formula & system & theory & remark & thermodynamically stable charge state across the entire band gap of Si [e] \\
\hline
regular silicon-silicon bond close to the Si(001)/nitrided SiO2 interface & 1.2 Å into the Si from interface 1, at a site bonded to 1 N + 3 Si & TASK & one site in one model; shallow levels aren't counted & 0.00 \\